DFT results

Within PBE+D3(BJ), ordered AgAl₀.₅In₀.₅Te₂ [C2, monoclinic] (remark: doubtful: it includes the strain energy of another functional's geometry) is found to have a mixing energy relative to AgInTe₂ and AgAlTe₂ in the I4̄2d structure of 0.260 meV atom⁻¹.

Within DFT-PBEsol, a neutral O interstitial in NbWMoSi6 [Fmm2] (27-atom cell, from the pure elements) is found to have a formation enthalpy of 0.2 eV.

Within DFT-PBEsol, ordered Ba₀.₅Sr₀.₅NbO₃ [I4/mmm, tetragonal] is found to have a length of lattice vector a of 5.731 angstrom and a c of 8.096 angstrom.

Within DFT-PBE, Li2MnCoAs2 [P-4m2] (remark: doubtful) is found to have a mean atomic volume of 15 Å3/atom.